Compound & System & Method & Remark & Result \\
\hline
surface reaction SiI3CH3_ads → CH3_ads + SiI3_ads on tetragonal MoSi2(112), Si termination & - & rev-vdW-DF2 & not checked against measurements & surface reaction energy ΔE, each adsorbate in its own cell -1.22 eV \\
initially bare W(110), then modified (added H: 14.2 per nm²) & recoil ejection of W from the surface, kick along the outward normal to the W atom, which has 10 W-W and 3 W-H bonds to the surface and lies 1.10 Å below the highest atom, 0.85 nm² cell at 0 K & r2SCAN+rVV10 on r2SCAN geometries & the same calculation in r2SCAN missed its lab check on differences between elements' cohesive energies; the free atom's calculated spin isn't the real one's & neutral W removal energy at frozen geometry 10.40 eV \\
gas-phase ion-pair formation e⁻ + RhCp(CO)(SMe2) → RhCp(CO)⁻ + Me2S⁺ + e⁻ & - & r2SCAN-D4//ωB97X-D3(BJ) & not checked against measurements & 0 K thermochemical threshold energy 8.64 eV \\
clean Si(001)-2×1 & reaction NH3(g) → NH2* + H* (dissociative adsorption) at facing atoms of two dimer rows (bare Si and bare Si), 2.36 nm² cell & r2SCAN+rVV10 & - & TS bond length of the new N-Si bond 1.87 Å; TS bond length of the new H-Si bond 1.82 Å; TS bond length of the scissile N-H bond 1.53 Å; TS imaginary frequency (lower bound) 1274 cm^-1 \\